Simulation summary

Hf$_2$TiGe$_2$ in #127, neutral C interstitial defect, 30-atom supercell, elemental reference states / optB88-vdW / formation energy: -1.7 eV
LaIrIn$_4$ in #51 / HSE (remark: doubtful: it includes the strain energy of another functional's geometry) / formation energy: -0.6 eV per atom
Ti$_5$RuAlC$_3$ in #160, N replacing C (site 3 of 3), 1 out of 12 / HSE / density of states within about 0.4 eV of the Fermi level: 0.349 states/eV per atom
ε-tantalum mononitride in #189, H replacing N, 1 out of 18 / r²SCAN / substitution energy: 4.0 eV
Ti$_3$FeIr$_2$ in #123 / DFT-LDA (remark: doubtful: it includes the strain energy of another functional's geometry) / formation energy: -0.7 eV per atom
Cs$_2$InBr$_5$ in #107 / GGA-PBEsol / mean electron effective mass: 0.45 electron masses
Pd$_3$Bi in #51, (1 0 0)-oriented surface, film 21.1 angstroms in thickness / AM05 (remark: doubtful: it includes the strain energy of another functional's geometry) / surface energy: 1.1 J/m²
MgCd$_2$STe$_2$ in #8, (0 1 0)-oriented surface, film 8.8 angstroms in thickness / PET-MAD-S 1.6 (machine-learned potential) / surface energy: 0.3 J/m²